Calculated properties

We ran HSE12s on HgBeZnTe3 [P3m1] and found that its theoretical minimum direct energy gap is 1.520 eV and its mh* (harmonic average over directions) is 0.256 mₑ.
When GaAl2As3 [#21] (cell parameters taken from GaAl2P3) is calculated with LDA, the theoretical minimum direct energy gap is 1.309 eV.
We ran HISS on ordered RbTa0.75Nb0.25O3 [#229] (cell parameters taken from K4Ta3NbO12) and found that its theoretical minimum direct energy gap is 4.080 eV.
We ran DD-r2SCANH on ordered Ga0.2Al0.8As0.8Sb0.2 [#44] and found that its theoretical minimum direct energy gap is 2.003 eV.
We ran HSE on Li4BaP2 [#166] (cell parameters taken from Li4BaAs2) and found that its theoretical minimum direct energy gap is 1.999 eV.
We ran CAM-B3LYP on CdHg5S2Se4 [#1] (ε_biax = +1% in the (001) plane, all other strains zero) and found that its theoretical minimum direct energy gap is 2.417 eV.
When CaZn2P2 [#164] (-3% biaxial strain parallel to (0001)) is calculated with HSE06@PBE, the theoretical minimum direct energy gap is 2.331 eV.
We ran HSE on chalcopyrite CdGeP2 [I-42d] (+1% biaxial strain in the (001) plane, other dimensions held) and found that its theoretical minimum direct energy gap is 1.516 eV, its strain-induced change in total energy is 2.309 meV atom⁻¹ and its average in-plane stress (tensile positive) is 1.609 GPa. As measured, CdGeP2 (chalcopyrite, I-42d) has a band gap of 1.72 eV (300 K, direct, undoped).
We ran LDA on Ga2Al2BN5 [#160] and found that its theoretical minimum direct energy gap is 2.951 eV.
We ran r²SCAN on La2Zn2PSbO2 [#99] and found that its theoretical minimum direct energy gap is 0.365 eV.
We ran HSE on Rb3NbSeTe3 [#160] (-2.4% biaxial strain parallel to (0001)) and found that its theoretical minimum direct energy gap is 1.865 eV.
When NaAuBaTeSe [P2] (-1.6% uniaxial strain along [010]) is calculated with HSE, the theoretical minimum direct energy gap is 3.089 eV.
We ran HSEsol on ordered Sr0.5Ca0.5O2 [#13] and found that its theoretical minimum direct energy gap is 5.277 eV.
When potassium hexabromotellurate (K2TeBr6) [#87] (cell parameters taken from Rb2TeBr6) is calculated with B3PW91, the theoretical minimum direct energy gap is 3.600 eV.
We ran M08-SO on AlGa2NAs2 [Imm2] (+2.25% uniaxial strain along [100]) and found that its theoretical minimum direct energy gap is 2.659 eV.
When ordered Mg0.5Cd0.5SnPAs [#1] is calculated with HSE, the theoretical minimum direct energy gap is 1.217 eV.